Simulation summary

[rev-vdW-DF2] single Fe atom on freestanding 1H-TaS2 monolayer with an S divacancy formed by removing the top and bottom S atoms of one column, as adsorbed: net Bader charge of Fe = -0.53 e, Fe magnetic moment (Hirshfeld) = 0.00 μ_B, total spin moment M_tot = 0 μ_B, nearest-neighbor Fe–Ta distance = 2.32 Å
[r²SCAN+rVV10] lone Fe atom on free-standing graphene with a divacancy edge-decorated by one H per rim atom (4 rim atoms), as adsorbed: net Bader charge of Fe = 0.85 e, Fe magnetic moment (Hirshfeld) = 1.99 μ_B, total spin moment M_tot = 2 μ_B, nearest-neighbor Fe–H distance = 1.74 Å, nearest-neighbor Fe–C distance = 1.95 Å
[r²SCAN (VASP)] Ge (germanium) in Fd-3m, Fe interstitial at the (111) intrinsic stacking fault, charge state 0: Bader charge of Fe at the lowest-energy site in the fault = 0.2 e, minimum Fe–Ge separation for the most stable site within the fault = 2.285 Å, QTAIM charge of Fe at a site remote from the fault = 0.3 e, d_min(Fe–Ge) far from the fault = 2.483 Å, relaxation volume Ω_rel in the bulk-like region distant from the fault = 5.2 Å³
[rev-vdW-DF2] one Fe atom on free-standing monolayer 1H-NbS2 with two S vacancies, one in each face and as close as they can be, where it lands: net Bader charge of Fe = -0.44 e, Fe magnetic moment (Hirshfeld) = 0.00 μ_B, total spin moment M_tot = 0 μ_B, nearest-neighbor Fe–Nb distance = 2.31 Å
[r2SCAN meta-GGA] AlN in F-43m, Fe on Al's site at the intrinsic stacking fault on (111), charge 0: Bader charge of Fe at the site nearest the fault plane = 1.52 e, distance between iron and its closest atom, for Fe on the site nearest the fault plane = 1.948 Å, QTAIM charge of Fe at a site remote from the fault = 1.50 e, Fe nearest-neighbour distance far from the fault plane = 1.955 Å, relaxation volume Ω_rel in the bulk-like region distant from the fault = 2.3 Å³
[r2SCAN meta-GGA] NiAl (nickel monoaluminide) in Pm-3m, Fe substituting for Al at the (112) antiphase boundary, rigid-body shift (1/2)[11-1] (remark: this method probably overstates the magnetism): Bader charge of Fe at the site nearest the fault plane = -0.13 e, distance between iron and its closest atom, for Fe on the site nearest the fault plane = 2.428 Å, QTAIM charge of Fe at a site remote from the fault = 0.39 e, Fe nearest-neighbour distance far from the fault plane = 2.473 Å, relaxation volume Ω_rel in the bulk-like region distant from the fault = -0.5 Å³
[r2SCAN meta-GGA] RuAl in Pm-3m, Fe migration by the vacancy mechanism, on Ru's site, paired with a vacancy of Ru: net Bader charge of the Fe atom in the transition state = -0.14 e, magnetic moment of Fe at the transition state = 2.79 μ_B, V_rel (saddle point) = 2.9 Å³, d_min(Fe-Al) at the TS = 2.64 Å, d_min(Fe-Ru) at the TS = 2.74 Å
[r²SCAN+rVV10] Fe adatom on a free-standing 1T-SnS2 monolayer with a nearest-neighbour S divacancy across the layer, one vacancy in the top and one in the bottom face, as adsorbed: net Bader charge of Fe = 0.47 e, Fe magnetic moment (Hirshfeld) = 2.13 μ_B, total spin moment M_tot = 2 μ_B, nearest-neighbor Fe–S distance = 2.19 Å, nearest-neighbor Fe–Sn distance = 2.46 Å
[r2SCAN meta-GGA] TiN (titanium mononitride) in Fm-3m, vacancy-assisted iron migration, replacing titanium, with a titanium-site vacancy as its partner: Bader charge of Fe in the lowest-energy configuration = 1.24 e, local magnetic moment on Fe in the most stable configuration = 3.26 μ_B, defect-induced volume change upon relaxation, lowest-energy state = -3.3 Å³, d_min(Fe-N) in the lowest-energy configuration = 2.13 Å
[r2SCAN meta-GGA] Nb in Im-3m, Fe on Nb's site at the coherent twin boundary on (112), after sliding sideways from the ideal structure: Bader charge of Fe at the site nearest the fault plane = -0.65 e, distance between iron and its closest atom, for Fe on the site nearest the fault plane = 2.76 Å, QTAIM charge of Fe at a site remote from the fault = -0.73 e, Fe nearest-neighbour distance far from the fault plane = 2.786 Å, relaxation volume Ω_rel in the bulk-like region distant from the fault = -6.8 Å³
[r²SCAN+rVV10] single Fe atom on freestanding pristine monolayer HfS2 in the 1T phase, as adsorbed: net Bader charge of Fe = 0.60 e, Fe magnetic moment (Hirshfeld) = 2.54 μ_B, total spin moment M_tot = 2 μ_B, nearest-neighbor Fe–S distance = 2.22 Å, nearest-neighbor Fe–Hf distance = 2.86 Å
[r²SCAN+rVV10] one Fe atom on free-standing pristine monolayer 1H-MoSe2, where it lands: net Bader charge of Fe = 0.57 e, Fe magnetic moment (Hirshfeld) = 2.49 μ_B, total spin moment M_tot = 2 μ_B, nearest-neighbor Fe–Se distance = 2.26 Å, nearest-neighbor Fe–Mo distance = 2.59 Å